At the r²SCAN level, a (10$\bar{1}$0)-oriented surface of rhombohedral HgTl$_{6}$ (R$\bar{3}$, rhombohedral) shows a surface energy of 0.34 J/m². At the r2SCAN+rVV10 level, a (0 1 0)-oriented surface of gamma-O$_{9}$S$_{3}$ (Pna2$_{1}$, orthorhombic) shows a surface energy of 0.11 J/m². According to r2SCAN+rVV10, a (1 1 1)-oriented surface of monoclinic AgGaS$_{3}$Zn (Cm, monoclinic) has a surface energy of 0.69 J/m². According to r²SCAN, a (10$\bar{1}$1)-oriented surface of trigonal BaBi$_{2}$Mn$_{2}$ (P$\bar{3}$m1, trigonal) has a surface energy of 0.35 J/m². At the r2SCAN+rVV10 level, a (0 1 1)-oriented surface of orthorhombic Al$_{8}$O$_{14}$Si (Pmc2$_{1}$, orthorhombic) (remark: may be polar) shows a surface energy of 1.42 J/m². According to r²SCAN, a (1 0 5)-oriented surface of tetragonal Hf$_{2}$Hg (I4/mmm, tetragonal) has a surface energy of 1.71 J/m². At the r²SCAN level, a (2 0 $\bar{1}$)-oriented surface of monoclinic Al$_{2}$La$_{4}$O$_{9}$ (P2$_{1}$/c, monoclinic) shows a surface energy of 1.14 J/m². According to r²SCAN, the (10-10) surface of BiSc3Te2 (P63/mmc) has a surface energy of 0.72 J/m². At the r2SCAN+rVV10 level, a (3 1 1)-oriented surface of cubic ordered AlSb$_{0.25}$As$_{0.75}$ (P$\bar{4}$3m, cubic) shows a surface energy of 1.09 J/m². According to r2SCAN+rVV10, a (0 2 3)-oriented surface of orthorhombic MgO$_{5}$V$_{2}$ (Cmcm, orthorhombic) has a surface energy of 1.05 J/m². According to r²SCAN, a (0 3 1)-oriented surface of orthorhombic Fe$_{13}$Mn$_{3}$ (Amm2, orthorhombic) has a surface energy of 2.43 J/m². According to r²SCAN, a (1 0 0)-oriented surface of cubic Ga$_{3}$Mn$_{2}$ (P4$_{1}$32, cubic) has a surface energy of 1.15 J/m². According to r2SCAN+rVV10, the (101) surface of Sr3Al2As4 (C2/c) has a surface energy of 0.66 J/m². According to r²SCAN, a (11$\bar{2}$0)-oriented surface of hexagonal Ni$_{2}$SiTi (P6$_{3}$/mmc, hexagonal) (spin polarisation off) has a surface energy of 2.44 J/m². At the r²SCAN level, a (21$\bar{3}$0)-oriented surface of hexagonal ScTi (P$\bar{6}$m2, hexagonal) shows a surface energy of 1.45 J/m². According to r²SCAN, a (0001)-oriented surface of hexagonal CaLa$_{4}$O$_{13}$Si$_{3}$ (P6$_{3}$, hexagonal) has a surface energy of 0.97 J/m².